Q: What does r²SCAN+rVV10 give for triclinic Sc2SnTe5 [P-1, #2]?
A: The net magnetic moment μ is 0.00 μB/atom.